AlGa3P4 (P-43m), Fe substituting for Al, 1 in 4 | PET-OMat-S+D3(BJ) (machine-learned potential) | substitution energy: 1.95 eV
InS (indium(II) sulfide) (Pnnm, orthorhombic), Cd_In center, site fraction 1/16 | r2SCAN+D3(BJ) | substitution energy: 1.19 eV